First-principles data

InAlP2, (11-20) film, about 8 Å thick ({110} on the underlying cubic axes), with Sb for the outermost P
functional: optB88-vdW
ionization potential: 5.35 eV

AgCuS (Cmcm), (100) surface, 3.9 Å film
functional: LDA
ionization potential: 5.69 eV

InAl$_2$As$_3$(100) (I$\bar{4}$m2, #119), 8.2 Å thick layer
functional: PBE0@PBE
ionization potential: 5.90 eV

AlGa$_5$As$_6$(010) (Cm, #8), 18.3 Å thick layer
functional: PBE
ionization potential: 4.98 eV

monoclinic ZrO2 (P21/c), (001) surface, 5.3 Å film
functional: HSE06@PBE
ionization potential: 8.26 eV

ordered Hf$_{0.75}$Ti$_{0.25}$Se$_2$ (C2/m, #12), nanosheet, layer number N = 1
functional: r2SCAN+SOC
ionization potential: 5.45 eV

ordered Ga$_{0.5}$Al$_{0.5}$N(010) (Pmc2$_1$, #26), 10.9 Å thick layer
functional: PBE
ionization potential: 5.81 eV

α-Sn (Fd-3m), (001) surface, 9.8 Å film, hydrogen-capped
functional: PBEsol
ionization potential: 4.78 eV